Computed values

In$_2$SeS (Pmn2$_1$, #31), nitrogen atom occupying a sulfur lattice site, N doping level: 12.5% by GGA-PBEsol → lattice constant a 3.974 Å, lattice parameter b 10.88 Å, unit-cell parameter c 4.356 Å, mean distance between the dopant and its 3 nearest neighbours 2.120 Å, relative change in volume per atom -2.989 %
LaSc$_2$BiO$_6$ (R3, #146) by GGA-PBEsol → lattice constant a 5.720 Å, unit-cell parameter c 14.15 Å
SrPdZnSi$_2$ (I$\bar{4}$m2, #119), indium atom occupying a zinc lattice site, 1/5 substitution by GGA-PBE → lattice constant a 4.277 Å, unit-cell parameter c 10.48 Å, mean distance between the dopant and its 4 nearest neighbours 2.670 Å, relative change in volume per atom 1.869 %
MoSiC$_2$ (P$\bar{4}$m2, #115), niobium atom occupying a molybdenum lattice site, 1/8 substitution by GGA-PBEsol → lattice constant a 3.123 Å, unit-cell parameter c 4.790 Å, mean distance between the dopant and its 4 nearest neighbours 2.077 Å, relative change in volume per atom 0.496 %